When the reaction dmbd* → CH3C(CH)C(CH2)CH3* + H* on Ru(10-11) (dmbd: 2,3-dimethylbutadiene) is calculated with RPBE//rev-vdW-DF2, the transition-state energy relative to the adsorbed reactant is 0.53 eV and the transition-state energy referenced to the vapour-phase reactant is -0.51 eV. We ran RPBE//rev-vdW-DF2 on (CH$_3$)$_3$CNH$_2$(a) → CH$_3$C(CH$_2$)(CH$_3$)NH$_2$(a) + H(a) on the Mo(110) facet and found that its transition-state energy relative to the adsorbed reactant is 0.87 eV and its transition-state energy referenced to the vapour-phase reactant is 0.50 eV.